Task: estimate the r²SCAN result for GaZnAgS<sub>3</sub> in Cm.
Answer: ρ 4.50 g/cm^3, energy above the convex hull of competing phases 22 meV atom⁻¹ and cohesive energy per atom 3.40 eV atom⁻¹

Task: estimate the r²SCAN result for Ta2Pd3Se8 in Pbam.
Answer: ρ 7.12 g/cm^3, energy above the convex hull of competing phases -47 meV atom⁻¹ and cohesive energy per atom 4.44 eV atom⁻¹

Q: What does r²SCAN give for Hf3Si2 in P4/mbm?
A: The ρ is 10.96 g/cm^3, the energy above the convex hull of competing phases is -22 meV atom⁻¹, the cohesive energy per atom is 6.58 eV atom⁻¹ and the density of states at the Fermi level is 0.63 per eV per atom.
As measured, it has a density of 10.92 g/cm³ (U3Si2 type).

Q: What does r²SCAN give for ZnLi<sub>4</sub>TeO<sub>6</sub> in C2?
A: The ρ is 4.72 g/cm^3, the energy above the convex hull of competing phases is -10 meV atom⁻¹ and the cohesive energy per atom is 4.13 eV atom⁻¹.

Q: What does r2SCAN+rVV10 give for Ba in Im-3m?
A: The ρ is 3.63 g/cm^3, the cohesive energy per atom is 2.23 eV atom⁻¹ and the density of states at the Fermi level is 1.137 per eV per atom.
In the lab, it shows a density of 3.61 g/cm³ (293 K) and a cohesive energy of 1.82 eV per atom (heat of atomization).

Q: What does r²SCAN give for NaCl-type thulium phosphide?
A: The ρ is 7.66 g/cm^3, the energy above the convex hull of competing phases is -282 meV atom⁻¹ and the density of states at the Fermi level is 0.08 per eV per atom.
In experiments on it, the density is 7.669 g/cm³ (X-ray).

Task: estimate the r2SCAN+rVV10 result for TaTe<sub>3</sub> in Cmcm.
Answer: ρ 8.71 g/cm^3, energy above the convex hull of competing phases 15 meV atom⁻¹, cohesive energy per atom 4.29 eV atom⁻¹ and density of states at the Fermi level 0.43 per eV per atom

Q: What does r2SCAN+rVV10 give for InBiTe<sub>2</sub> in R-3m?
A: The ρ is 7.33 g/cm^3, the energy above the convex hull of competing phases is 44 meV atom⁻¹, the cohesive energy per atom is 2.84 eV atom⁻¹ and the density of states at the Fermi level is 0.03 per eV per atom.

Q: What does r²SCAN give for Au<sub>3</sub>Pd<sub>2</sub>Sr<sub>3</sub> in P-62m?
A: The ρ is 9.05 g/cm^3, the energy above the convex hull of competing phases is 43 meV atom⁻¹, the cohesive energy per atom is 3.69 eV atom⁻¹ and the density of states at the Fermi level is 0.44 per eV per atom.

Task: estimate the r²SCAN result for Ni<sub>6</sub>WTi in Pmm2.
Answer: ρ 10.55 g/cm^3, energy above the convex hull of competing phases 14 meV atom⁻¹, cohesive energy per atom 5.31 eV atom⁻¹ and density of states at the Fermi level 0.71 per eV per atom

Q: What does r2SCAN+U+rVV10 give for Mn<sub>5</sub>SrBr<sub>12</sub> in C2/m?
A: The ρ is 4.30 g/cm^3 and the energy above the convex hull of competing phases is 28 meV atom⁻¹.

Q: What does r²SCAN give for InZnAgTe<sub>3</sub> in I-42d?
A: The ρ is 5.78 g/cm^3, the energy above the convex hull of competing phases is 11 meV atom⁻¹ and the cohesive energy per atom is 2.69 eV atom⁻¹.

Q: What does PBEsol give for Sc<sub>3</sub>Ge<sub>4</sub> in Cmcm?
A: The ρ is 5.46 g/cm^3, the energy above the convex hull of competing phases is 22 meV atom⁻¹ and the density of states at the Fermi level is 0.33 per eV per atom.

Q: What does r2SCAN+rVV10 give for CdAg<sub>2</sub>GeTe<sub>3</sub>Se in Cm?
A: The ρ is 5.95 g/cm^3, the energy above the convex hull of competing phases is 27 meV atom⁻¹ and the cohesive energy per atom is 2.95 eV atom⁻¹.

Task: estimate the r²SCAN result for Pt<sub>2</sub>ScSi in Cmcm.
Answer: ρ 12.11 g/cm^3, energy above the convex hull of competing phases -4 meV atom⁻¹, cohesive energy per atom 6.23 eV atom⁻¹ and density of states at the Fermi level 0.25 per eV per atom

Q: What does r²SCAN give for Sc<sub>2</sub>CdO<sub>4</sub> in Fd-3m?
A: The ρ is 4.86 g/cm^3, the energy above the convex hull of competing phases is 1 meV atom⁻¹ and the cohesive energy per atom is 6.03 eV atom⁻¹.